Simulation summary

Crystal	Symmetry	Theory	Enthalpy of formation [eV/atom]
KScIrO4	I4mm	SevenNet-l3i5 (machine-learned potential)	-1.6